{"formula": "2H-tantalum disulfide", "case": "2D sheet, 2 layers", "xc": "LDA", "average DOS within approximately ±0.2 eV of the Fermi level [states/eV per atom]": 0.720}
{"formula": "Bi₂Fe₂CuAu", "sg": "No. 115", "xc": "AM05", "net spin moment [μB per atom]": 0.84}
{"formula": "NbTaAsP(010) slab", "sg": "No. 44", "case": "5.2 Å film", "xc": "PBE", "average nearest-neighbor distance [Å]": 2.507, "distance between the top and bottom atomic planes of the slab [Å]": 3.593, "minimum interatomic distance [Å]": 2.449}
{"formula": "HfTi₂CN₂", "sg": "No. 5", "xc": "PBEsol", "remark": "doubtful: it relaxed to a cell whose proportions differ from the given one's by over 8%", "V/N [Å³ per atom]": 10.3}
{"formula": "Nb₂TaC₃", "sg": "No. 164", "case": "substitutional vanadium impurity at the Nb site, 1 in 8", "xc": "PBEsol", "average DOS within approximately ±0.4 eV of the Fermi level [states/eV per atom]": 0.364}
{"formula": "zinc-blende Si₀.₅Ge₀.₅", "sg": "No. 216", "case": "neutral Ge vacancy defect, 32-atom cell", "xc": "r²SCAN", "maximum atom-resolved spin moment [μ_B]": 0.143}
{"formula": "β-tungsten disilicide", "case": "neutral W vacancy defect, 27-atom cell, W-rich", "xc": "PBEsol", "defect formation energy [eV]": 2.20}
{"formula": "AlBiLaScO₆", "sg": "No. 146", "xc": "r²SCAN", "remark": "doubtful", "directionally averaged hole effective mass (harmonic mean) [m0]": 4.077}